Computed values

formula, symmetry, system, method, remark, result
Ga, No. 63, -, DFT-r2SCAN, not checked against measurements; the lattice has imaginary phonons at 295 K in one or more functionals, share of the projected density of states at the Fermi level (Ga s orbitals) 26 %; share of the projected density of states at the Fermi level (Ga p orbitals) 72 %; share of the projected density of states at the Fermi level (Ga d orbitals) 2 %
rock salt HfN, -, -, DFT-r2SCAN, not checked against measurements, share of the projected density of states at the Fermi level (Hf s orbitals) 2 %; share of the projected density of states at the Fermi level (Hf d orbitals) 79 %; share of the projected density of states at the Fermi level (N s orbitals) 1 %; share of the projected density of states at the Fermi level (N p orbitals) 18 %
CaNi2Si2, I4/mmm, -, DFT-r2SCAN, not checked against measurements, share of the projected density of states at the Fermi level (Si s orbitals) 3 %; share of the projected density of states at the Fermi level (Si p orbitals) 35 %; share of the projected density of states at the Fermi level (Si d orbitals) 1 %
epsilon1-Cu3Ge, Pmmn, with the a axis shorter than b, DFT-r2SCAN, not checked against measurements, share of the projected density of states at the Fermi level (Cu s orbitals) 11 %; share of the projected density of states at the Fermi level (Cu p orbitals) 10 %; share of the projected density of states at the Fermi level (Cu d orbitals) 34 %; share of the projected density of states at the Fermi level (Ge s orbitals) 5 %; share of the projected density of states at the Fermi level (Ge p orbitals) 40 %
Li2PdAl, No. 216, -, DFT-r2SCAN, not checked against measurements, share of the projected density of states at the Fermi level (Li s orbitals) 7 %; share of the projected density of states at the Fermi level (Li p orbitals) 5 %; share of the projected density of states at the Fermi level (Pd s orbitals) 4 %; share of the projected density of states at the Fermi level (Pd p orbitals) 4 %; share of the projected density of states at the Fermi level (Pd d orbitals) 18 %; share of the projected density of states at the Fermi level (Al s orbitals) 5 %
NbRh, P2/m, -, DFT-r2SCAN, not checked against measurements; the lattice has imaginary phonons at 295 K in one or more functionals, share of the projected density of states at the Fermi level (Nb s orbitals) 4 %; share of the projected density of states at the Fermi level (Nb p orbitals) 2 %; share of the projected density of states at the Fermi level (Nb d orbitals) 62 %; share of the projected density of states at the Fermi level (Rh s orbitals) 2 %; share of the projected density of states at the Fermi level (Rh p orbitals) 3 %; share of the projected density of states at the Fermi level (Rh d orbitals) 27 %
MgCuSn, F-43m, -, DFT-r2SCAN, not checked against measurements, share of the projected density of states at the Fermi level (Mg s orbitals) 2 %; share of the projected density of states at the Fermi level (Mg p orbitals) 4 %; share of the projected density of states at the Fermi level (Cu s orbitals) 3 %; share of the projected density of states at the Fermi level (Cu p orbitals) 10 %; share of the projected density of states at the Fermi level (Cu d orbitals) 9 %; share of the projected density of states at the Fermi level (Sn s orbitals) 3 %
LuRu, No. 221, -, DFT-r2SCAN, not checked against measurements, share of the projected density of states at the Fermi level (Ru d orbitals) 56 %
D022 HfGa3, I4/mmm, -, DFT-r2SCAN, not checked against measurements, share of the projected density of states at the Fermi level (Hf d orbitals) 56 %; share of the projected density of states at the Fermi level (Ga s orbitals) 5 %; share of the projected density of states at the Fermi level (Ga p orbitals) 37 %; share of the projected density of states at the Fermi level (Ga d orbitals) 1 %
NiSi2, No. 225, -, DFT-r2SCAN, not checked against measurements, share of the projected density of states at the Fermi level (Ni s orbitals) 1 %; share of the projected density of states at the Fermi level (Ni p orbitals) 4 %; share of the projected density of states at the Fermi level (Ni d orbitals) 38 %; share of the projected density of states at the Fermi level (Si s orbitals) 32 %; share of the projected density of states at the Fermi level (Si p orbitals) 24 %; share of the projected density of states at the Fermi level (Si d orbitals) 2 %
Ag2ScAl, No. 225, -, DFT-r2SCAN, not checked against measurements, share of the projected density of states at the Fermi level (Ag p orbitals) 6 %; share of the projected density of states at the Fermi level (Ag d orbitals) 9 %
CuS2, Pnnm, -, DFT-r2SCAN, not checked against measurements, share of the projected density of states at the Fermi level (Cu s orbitals) 1 %; share of the projected density of states at the Fermi level (Cu p orbitals) 2 %; share of the projected density of states at the Fermi level (Cu d orbitals) 32 %; share of the projected density of states at the Fermi level (S s orbitals) 1 %; share of the projected density of states at the Fermi level (S p orbitals) 63 %; share of the projected density of states at the Fermi level (S d orbitals) 1 %
ThCr2Si2-type YIr2Si2, -, -, DFT-r2SCAN, not checked against measurements, share of the projected density of states at the Fermi level (Y s orbitals) 2 %; share of the projected density of states at the Fermi level (Y p orbitals) 1 %; share of the projected density of states at the Fermi level (Y d orbitals) 32 %; share of the projected density of states at the Fermi level (Si s orbitals) 2 %; share of the projected density of states at the Fermi level (Si p orbitals) 21 %; share of the projected density of states at the Fermi level (Si d orbitals) 2 %
PdAl, P213, -, DFT-r2SCAN, not checked against measurements, share of the projected density of states at the Fermi level (Al s orbitals) 10 %; share of the projected density of states at the Fermi level (Al p orbitals) 50 %; share of the projected density of states at the Fermi level (Al d orbitals) 1 %; share of the projected density of states at the Fermi level (Pd s orbitals) 4 %; share of the projected density of states at the Fermi level (Pd p orbitals) 5 %; share of the projected density of states at the Fermi level (Pd d orbitals) 31 %
D022-TiGa3, I4/mmm, -, DFT-r2SCAN, not checked against measurements, share of the projected density of states at the Fermi level (Ti d orbitals) 68 %; share of the projected density of states at the Fermi level (Ga s orbitals) 4 %; share of the projected density of states at the Fermi level (Ga p orbitals) 26 %; share of the projected density of states at the Fermi level (Ga d orbitals) 2 %
CaAg2Ge2, No. 139, -, DFT-r2SCAN, not checked against measurements, share of the projected density of states at the Fermi level (Ge s orbitals) 5 %; share of the projected density of states at the Fermi level (Ge p orbitals) 64 %
ordered PtCd0.5Zn0.5, No. 123, -, DFT-r2SCAN, not checked against measurements, share of the projected density of states at the Fermi level (Pt s orbitals) 14 %; share of the projected density of states at the Fermi level (Pt p orbitals) 13 %; share of the projected density of states at the Fermi level (Pt d orbitals) 44 %; share of the projected density of states at the Fermi level (Cd s orbitals) 8 %; share of the projected density of states at the Fermi level (Cd p orbitals) 7 %; share of the projected density of states at the Fermi level (Cd d orbitals) 1 %
ScGe, No. 63, -, DFT-r2SCAN, not checked against measurements, share of the projected density of states at the Fermi level (Sc s orbitals) 1 %; share of the projected density of states at the Fermi level (Sc p orbitals) 2 %; share of the projected density of states at the Fermi level (Sc d orbitals) 75 %; share of the projected density of states at the Fermi level (Ge p orbitals) 20 %; share of the projected density of states at the Fermi level (Ge d orbitals) 1 %
D023 Al3Zr, -, D0_23 structure, DFT-r2SCAN, not checked against measurements, share of the projected density of states at the Fermi level (Zr s orbitals) 1 %; share of the projected density of states at the Fermi level (Zr p orbitals) 1 %; share of the projected density of states at the Fermi level (Zr d orbitals) 58 %; share of the projected density of states at the Fermi level (Al s orbitals) 6 %; share of the projected density of states at the Fermi level (Al p orbitals) 32 %; share of the projected density of states at the Fermi level (Al d orbitals) 3 %
Al2CuMg, No. 63, -, DFT-r2SCAN, not checked against measurements, share of the projected density of states at the Fermi level (Cu p orbitals) 7 %; share of the projected density of states at the Fermi level (Cu d orbitals) 6 %
Sc3MgRu2, No. 123, -, DFT-r2SCAN, not checked against measurements, share of the projected density of states at the Fermi level (Ru p orbitals) 6 %; share of the projected density of states at the Fermi level (Ru d orbitals) 15 %
NbPd2, Immm, -, DFT-r2SCAN, not checked against measurements, share of the projected density of states at the Fermi level (Nb s orbitals) 5 %; share of the projected density of states at the Fermi level (Nb p orbitals) 2 %; share of the projected density of states at the Fermi level (Nb d orbitals) 53 %; share of the projected density of states at the Fermi level (Pd s orbitals) 4 %; share of the projected density of states at the Fermi level (Pd p orbitals) 5 %; share of the projected density of states at the Fermi level (Pd d orbitals) 30 %
Li2PtGa, No. 216, -, DFT-r2SCAN, not checked against measurements, share of the projected density of states at the Fermi level (Ga p orbitals) 53 %
D022 TaNi3, No. 139, -, DFT-r2SCAN, not checked against measurements, share of the projected density of states at the Fermi level (Ta s orbitals) 4 %; share of the projected density of states at the Fermi level (Ta p orbitals) 3 %; share of the projected density of states at the Fermi level (Ta d orbitals) 29 %; share of the projected density of states at the Fermi level (Ni s orbitals) 5 %; share of the projected density of states at the Fermi level (Ni p orbitals) 9 %; share of the projected density of states at the Fermi level (Ni d orbitals) 50 %